First-principles data

detailed balance with unit sticking on r²SCAN+rVV10//rev-vdW-DF2 gives HF adsorbed on Si-terminated tetragonal MoSi2(112) (remark: the same calculation in rev-vdW-DF2 missed its lab check on binding energies) a log10 k_des (s⁻¹) at 200 °C of 10.9, a log10 k_des (s⁻¹) at 300 °C of 11.4 and a log10 k_des (s⁻¹) at 400 °C of 11.6.
detailed balance with unit sticking on optB88-vdW//rev-vdW-DF2 gives the SiBrCl3 adsorbate on a Si/Ti-terminated (131) slab of C54-type TiSi2 (bulk axes a < b < c) (remark: the same calculation in rev-vdW-DF2 missed its lab check on binding energies) a log10 k_des (s⁻¹) at 200 °C of 6.0, a log10 k_des (s⁻¹) at 300 °C of 7.7 and a log10 k_des (s⁻¹) at 400 °C of 8.8.
detailed balance with unit sticking on r²SCAN+rVV10//rev-vdW-DF2 predicts that SiCl4 adsorbed on Co(0001) (remark: the same calculation in rev-vdW-DF2 missed its lab check on binding energies) has a log10 k_des (s⁻¹) at 200 °C of 10.5, a log10 k_des (s⁻¹) at 300 °C of 11.3 and a log10 k_des (s⁻¹) at 400 °C of 11.8.
detailed balance with unit sticking on optB88-vdW//rev-vdW-DF2 gives MoOI on Mo(321) (remark: the same calculation in rev-vdW-DF2 missed its lab check on binding energies) a log10 k_des (s⁻¹) at 200 °C of -59.0, a log10 k_des (s⁻¹) at 300 °C of -45.5 and a log10 k_des (s⁻¹) at 400 °C of -36.1.
detailed balance with unit sticking on rev-vdW-DF2 gives Co(acac)2 adsorbed on Al/Co-terminated CoAl(110) (acac: acetylacetonate) (remark: this method missed its lab check on binding energies) a log10 k_des (s⁻¹) at 200 °C of -7.0, a log10 k_des (s⁻¹) at 300 °C of -1.9 and a log10 k_des (s⁻¹) at 400 °C of 1.6.
detailed balance with unit sticking on rev-vdW-DF2 gives Rh(Me-amd)(CO)2 adsorbed on Rh(111) (Me-amd: N,N'-dimethylacetamidinate) (remark: this method missed its lab check on binding energies) a log10 k_des (s⁻¹) at 200 °C of -17.2, a log10 k_des (s⁻¹) at 300 °C of -10.7 and a log10 k_des (s⁻¹) at 400 °C of -6.1.
detailed balance with unit sticking on RPBE//rev-vdW-DF2 predicts that RuO2 on Ru(10-15) (remark: the same calculation in rev-vdW-DF2 missed its lab check on binding energies) has a log10 k_des (s⁻¹) at 200 °C of -36.5, a log10 k_des (s⁻¹) at 300 °C of -27.1 and a log10 k_des (s⁻¹) at 400 °C of -20.5.
detailed balance with unit sticking on rev-vdW-DF2 gives SiBrCl3 on Si-terminated NbSi2(10-12) (remark: this method missed its lab check on binding energies) a log10 k_des (s⁻¹) at 200 °C of 12.5, a log10 k_des (s⁻¹) at 300 °C of 13.1 and a log10 k_des (s⁻¹) at 400 °C of 13.5.
detailed balance with unit sticking on rev-vdW-DF2 predicts that adsorbed Cl atom on CoSi(100) with mixed Co–Si termination (remark: this method missed its lab check on binding energies) has a log10 k_des (s⁻¹) at 200 °C of -22.1, a log10 k_des (s⁻¹) at 300 °C of -15.7 and a log10 k_des (s⁻¹) at 400 °C of -11.3.
detailed balance with unit sticking on r²SCAN+rVV10//rev-vdW-DF2 gives Al(C2H5)2Cl on Al-terminated Al3Ta(110) (remark: the same calculation in rev-vdW-DF2 missed its lab check on binding energies; some starts fell apart, so it may be short-lived) a log10 k_des (s⁻¹) at 200 °C of -0.8, a log10 k_des (s⁻¹) at 300 °C of 2.5 and a log10 k_des (s⁻¹) at 400 °C of 4.8.
detailed balance with unit sticking on optB88-vdW//rev-vdW-DF2 gives iPr-dad adsorbed on Ni/Si-terminated NiSi(111) (iPr-dad: 1,4-diisopropyl-1,4-diazabutadiene) (remark: the same calculation in rev-vdW-DF2 missed its lab check on binding energies; the surface itself rearranges) a log10 k_des (s⁻¹) at 200 °C of -15.9, a log10 k_des (s⁻¹) at 300 °C of -9.5 and a log10 k_des (s⁻¹) at 400 °C of -5.1.
detailed balance with unit sticking on optB88-vdW//rev-vdW-DF2 predicts that CO2 on the Al/Ir-terminated (110) surface of IrAl (remark: the same calculation in rev-vdW-DF2 missed its lab check on binding energies) has a log10 k_des (s⁻¹) at 200 °C of 11.2, a log10 k_des (s⁻¹) at 300 °C of 12.2 and a log10 k_des (s⁻¹) at 400 °C of 12.8.
detailed balance with unit sticking on optB88-vdW//rev-vdW-DF2 gives CO2 adsorbed on Ni(111) (remark: the same calculation in rev-vdW-DF2 missed its lab check on binding energies) a log10 k_des (s⁻¹) at 200 °C of 11.9, a log10 k_des (s⁻¹) at 300 °C of 12.1 and a log10 k_des (s⁻¹) at 400 °C of 12.3.
detailed balance with unit sticking on RPBE//rev-vdW-DF2 gives RhF6* on the Si-terminated RhSi(011) surface (MnP structure type, axes b < a < c) (remark: the same calculation in rev-vdW-DF2 missed its lab check on binding energies) a log10 k_des (s⁻¹) at 200 °C of -41.6, a log10 k_des (s⁻¹) at 300 °C of -31.6 and a log10 k_des (s⁻¹) at 400 °C of -24.7.
detailed balance with unit sticking on rev-vdW-DF2 gives HCN adsorbed on Al/Ni-terminated NiAl(110) (remark: this method missed its lab check on binding energies) a log10 k_des (s⁻¹) at 200 °C of 4.2, a log10 k_des (s⁻¹) at 300 °C of 6.4 and a log10 k_des (s⁻¹) at 400 °C of 7.9.
detailed balance with unit sticking on optB88-vdW//rev-vdW-DF2 gives Al(C2H5)F2 adsorbed on Al-terminated Al3Ti(110) (remark: the same calculation in rev-vdW-DF2 missed its lab check on binding energies) a log10 k_des (s⁻¹) at 200 °C of -2.2, a log10 k_des (s⁻¹) at 300 °C of 1.2 and a log10 k_des (s⁻¹) at 400 °C of 3.7.
detailed balance with unit sticking on rev-vdW-DF2 predicts that Al(CH3CH(CH2)CH3)F2 bound to the Al termination of γ-TiAl(110) (remark: this method missed its lab check on binding energies) has a log10 k_des (s⁻¹) at 200 °C of -3.1, a log10 k_des (s⁻¹) at 300 °C of 0.6 and a log10 k_des (s⁻¹) at 400 °C of 3.1.
detailed balance with unit sticking on optB88-vdW//rev-vdW-DF2 predicts that WOF4* on Si-terminated t-WSi2(112) (remark: the same calculation in rev-vdW-DF2 missed its lab check on binding energies) has a log10 k_des (s⁻¹) at 200 °C of 9.4, a log10 k_des (s⁻¹) at 300 °C of 10.5 and a log10 k_des (s⁻¹) at 400 °C of 11.3.
detailed balance with unit sticking on optB88-vdW//rev-vdW-DF2 predicts that Ir(C2H4)2Cp adsorbed on Ir(211) (remark: the same calculation in rev-vdW-DF2 missed its lab check on binding energies; some starts fell apart, so it may be short-lived) has a log10 k_des (s⁻¹) at 200 °C of -17.7, a log10 k_des (s⁻¹) at 300 °C of -11.1 and a log10 k_des (s⁻¹) at 400 °C of -6.5.
detailed balance with unit sticking on rev-vdW-DF2 gives the SiBr4 adsorbate on the Si termination of TiSi(210) (axis convention b < c < a) (remark: this method missed its lab check on binding energies) a log10 k_des (s⁻¹) at 200 °C of 8.8, a log10 k_des (s⁻¹) at 300 °C of 10.0 and a log10 k_des (s⁻¹) at 400 °C of 10.9.
detailed balance with unit sticking on optB88-vdW//rev-vdW-DF2 predicts that TiI3 adsorbed on Si/Ti-terminated Ti5Si3(0001) (remark: the same calculation in rev-vdW-DF2 missed its lab check on binding energies) has a log10 k_des (s⁻¹) at 200 °C of -32.5, a log10 k_des (s⁻¹) at 300 °C of -23.7 and a log10 k_des (s⁻¹) at 400 °C of -17.6.
detailed balance with unit sticking on RPBE//rev-vdW-DF2 predicts that MoI3 on Si-terminated Mo3Si(110) (remark: the same calculation in rev-vdW-DF2 missed its lab check on binding energies) has a log10 k_des (s⁻¹) at 200 °C of -15.8, a log10 k_des (s⁻¹) at 300 °C of -9.8 and a log10 k_des (s⁻¹) at 400 °C of -5.7.
detailed balance with unit sticking on rev-vdW-DF2 predicts that CH3* on mixed Ru/Si-terminated RuSi(110) (CsCl structure) (remark: this method missed its lab check on binding energies) has a log10 k_des (s⁻¹) at 200 °C of -2.7, a log10 k_des (s⁻¹) at 300 °C of 0.5 and a log10 k_des (s⁻¹) at 400 °C of 2.7.
detailed balance with unit sticking on RPBE//rev-vdW-DF2 predicts that TiCl4 on the N/Ti-terminated (100) surface of TiN (remark: the same calculation in rev-vdW-DF2 missed its lab check on binding energies) has a log10 k_des (s⁻¹) at 200 °C of -3.1, a log10 k_des (s⁻¹) at 300 °C of 0.5 and a log10 k_des (s⁻¹) at 400 °C of 3.1.